First-principles data

Crystal & Functional & Remark & Reaction free energy at 300 °C with each gas at 1 bar [eV] & Reaction free energy at 400 °C with each gas at 1 bar [eV] \\
\hline
reaction 1/2 [RhCl(CO)2]2(g) + 1/3 H2(g) → Rh(s) + 2 CO(g) + 2/3 HCl(g) + 1/3 Cl(g) & optB88-vdW//rev-vdW-DF2 & this method missed its lab check, putting depositions too far uphill & 0.59 & 0.30 \\